DFT results

Compound & Symmetry & Theory & Result \\
\hline
LiBaScS3 & Cmcm & r2SCAN & atomic volume 21.8 Å³ per atom \\
CaLaPdPt & Amm2 & r2SCAN & imaginary part of the interband dielectric function at 3 eV 13; imaginary part of the interband dielectric function at 5 eV 6.9 \\